Calculated properties

Compound  Space group  System  Theory  Remark  Result  experimental value
Ca4BiAs  I4mm  -  PET-OMAD-S (machine-learned potential)  -  lowest optical phonon at the zone centre (negative if imaginary) 68.64 cm⁻¹  -
cotunnite-type BaI₂  -  +4.5% (001) biaxial strain, out-of-plane dimension fixed  DFT (PBE)  -  lowest optical phonon at the zone centre (negative if imaginary) 10.30 cm⁻¹  -
ordered Na₀.₅Li₀.₅TaO₃  R3  -  DFT (PBEsol)  -  lowest optical phonon at the zone centre (negative if imaginary) 113.6 cm⁻¹; mean electronic relative permittivity 3.983; long-wavelength refractive index (mean over directions) 1.996; birefringence (extraordinary less ordinary index) -0.359  -
Cu₂NiO₃  P4₂/mmc  -  PET-MAD-S 1.6 (machine-learned potential)  -  lowest optical phonon at the zone centre (negative if imaginary) 34.71 cm⁻¹  -
layered LiNbO₂  -  +3% biaxial strain parallel to (0001)  DFT (PBEsol)  -  lowest optical phonon at the zone centre (negative if imaginary) 65.37 cm⁻¹  -
Pb3ZrTi2O9  Cmm2  at 5 GPa  DFT (PBE)  -  lowest optical phonon at the zone centre (negative if imaginary) 37.84 cm⁻¹  -
C15 HfW₂  Fd3̄m  -  MACE-MPA-0 (machine-learned potential)  -  lowest optical phonon at the zone centre (negative if imaginary) 104.6 cm⁻¹  -
B1 TiC  -  +1% biaxial strain parallel to (111)  DFT (PBE)  -  lowest optical phonon at the zone centre (negative if imaginary) 486.9 cm⁻¹  -
rock-salt ZrN  Fm-3m  +2.4% biaxial strain in the (001) plane  WC  -  lowest optical phonon at the zone centre (negative if imaginary) 422.0 cm⁻¹  -
8H-ZnS  -  uniaxial strain ∥ [0001]: +1.5%  DFT (PBE)  -  lowest optical phonon at the zone centre (negative if imaginary) 33.07 cm⁻¹; mean electronic relative permittivity 5.947; long-wavelength refractive index (mean over directions) 2.439  unstrained ZnS (phase not stated): electronic permittivity 5.17, refractive index 2.36 (at 600 nm)
ordered HgS₀.₂₅Se₀.₂₅Te₀.₅  R3m  -  MACE-MPA-0 (machine-learned potential)  -  lowest optical phonon at the zone centre (negative if imaginary) 20.45 cm⁻¹  -
ordered Hf₀.₄Zr₀.₆O₂  I4/mmm  -  MACE-MPA-0 (machine-learned potential)  -  lowest optical phonon at the zone centre (negative if imaginary) 54.02 cm⁻¹  -
AlNO₄  P3₁21  -  DFT (PBEsol)  -  lowest optical phonon at the zone centre (negative if imaginary) 87.74 cm⁻¹; mean electronic relative permittivity 3.003; long-wavelength refractive index (mean over directions) 1.733; birefringence (extraordinary less ordinary index) 0.029  -
TaRuN₂  P6₃/mmc  -  PET-OMat-S (machine-learned potential)  -  lowest optical phonon at the zone centre (negative if imaginary) 90.83 cm⁻¹  -
stishovite (SiO2)  P42/mnm  +2.4% uniaxial strain along [110]  r2SCAN meta-GGA  -  lowest optical phonon at the zone centre (negative if imaginary) 234.9 cm⁻¹; mean electronic relative permittivity 3.268  unstrained SiO2 (phase not stated): electronic permittivity 2.37
ordered Zn₀.₅Hg₀.₅S₀.₅Te₀.₅  Pmm2  -  PET-OMat-S+D3(BJ) (machine-learned potential)  -  lowest optical phonon at the zone centre (negative if imaginary) 28.10 cm⁻¹  -
CsPbClBr₂  P4/mmm  -  DFT-LDA  -  lowest optical phonon at the zone centre (negative if imaginary) -46.21 cm⁻¹  -
TaRhCo₂  P4/mmm  +0.75% biaxial strain parallel to (100)  DFT (PBEsol)  -  lowest optical phonon at the zone centre (negative if imaginary) 133.7 cm⁻¹  -
WCo3Si8  Cmmm  -  GFN1-xTB (tight binding)  doubtful: it relaxed to a cell whose proportions differ from the given one's by over 8%  lowest optical phonon at the zone centre (negative if imaginary) -81.73 cm⁻¹  -
Mg₃CdHg₂Te₆  Pm  -  SevenNet-l3i5 (machine-learned potential)  -  lowest optical phonon at the zone centre (negative if imaginary) 16.19 cm⁻¹  -
ordered AlAs₀.₅Sb₀.₅  R3m  +2.4% biaxial strain parallel to (101̄0)  LAK  -  lowest optical phonon at the zone centre (negative if imaginary) 73.86 cm⁻¹  -
Th₂Ag  I4/mcm  -  SevenNet-l3i5 (machine-learned potential)  -  lowest optical phonon at the zone centre (negative if imaginary) 38.97 cm⁻¹  -
Li₅NCl₂  R3̄m  at 3 gigapascals  DFT (PBEsol)  -  lowest optical phonon at the zone centre (negative if imaginary) 120.0 cm⁻¹  -
Zr₂Mo₅CrN₈  P2/m  -  PET-OMat-S (machine-learned potential)  -  lowest optical phonon at the zone centre (negative if imaginary) -164.5 cm⁻¹  -
CdZn₂Te₃  Cm  Cm-type order, 44% pairs of dissimilar atoms  PET-OMat-S (machine-learned potential)  -  lowest optical phonon at the zone centre (negative if imaginary) 32.32 cm⁻¹  -
Pt₂In₃  P3̄m1  -  CHGNet 0.3.0 (machine-learned potential)  -  lowest optical phonon at the zone centre (negative if imaginary) 19.46 cm⁻¹  -
SnGeSi₄  Cm  -  MACE-MPA-0 (machine-learned potential)  -  lowest optical phonon at the zone centre (negative if imaginary) 39.37 cm⁻¹  -
YLuAl2O6  I-42m  at 5 GPa  DFT (PBE)  -  lowest optical phonon at the zone centre (negative if imaginary) -191.1 cm⁻¹  -
W₂SeO₉  P4/mmm  -  PET-MAD-S 1.6 (machine-learned potential)  -  lowest optical phonon at the zone centre (negative if imaginary) -263.5 cm⁻¹  -
GaBSb₂  C2/m  -  SevenNet-0 (machine-learned potential)  -  lowest optical phonon at the zone centre (negative if imaginary) 55.34 cm⁻¹  -
CdCo₃O₄  Cm  -  PET-OMat-S (machine-learned potential)  not the ground state  lowest optical phonon at the zone centre (negative if imaginary) 59.10 cm⁻¹  -
SnSi₅Ge₆  Cm  -  SevenNet-l3i5 (machine-learned potential)  -  lowest optical phonon at the zone centre (negative if imaginary) 59.55 cm⁻¹  -